Computed values

Within DFT (r2SCAN), Hf₄RhGa [I422] is found to have an interband ε2 (0.5 eV) of 110, an interband ε2 (0.75 eV) of 91, an interband ε2 (1 eV) of 60, an interband ε2 (1.25 eV) of 42, an interband ε2 (1.5 eV) of 31 and an interband ε2 (2 eV) of 16.
Within hybrid DFT (HSE06), C₆H₈N₄O₂ [P2₁/c] is found to have a theoretical band gap of 1.20 eV.
TiTa₃Nb₆ [P2₁/m] was studied in DFT (r2SCAN), where its states at the Fermi level per eV per atom of its element (Ti 3d) equals 1.57, its states at the Fermi level per eV per atom of its element (Ta 5d) equals 1.08 and its states at the Fermi level per eV per atom of its element (Nb 4d) equals 1.13.
AgCu3Cl4 [I-42m] was studied in DFT (r2SCAN), where its distance to the next valence band equals 0.00 eV.
Within hybrid DFT (HSE06), MgMnV₂O₆ [C2/c] is found to have a theoretical least direct gap of 2.31 eV.
Within DFT (r2SCAN), Y₂Fe₂CP₂ [C2/m] is found to have a states at the Fermi level of 0.49 per eV per atom.
Rh₂CrGe [Fm3̄m] was studied in DFT (r2SCAN), where its mean Bader charge (Rh) equals -0.62 e, its mean Bader charge (Cr) equals 0.95 e and its mean Bader charge (Ge) equals 0.29 e.
Within r²SCAN+rVV10, Y2Sc3Sb2 [C2/m] (remark: metallic, and in good metals electrons carry most of the heat) is found to have a bulk over shear modulus of 1.64, a longitudinal sound speed of 5.00 km/s, a transverse sound speed of 2.90 km/s, a mean sound speed of 3.22 km/s, a Debye temperature of 324 K and a minimum lattice thermal conductivity of 0.68 W/(m K).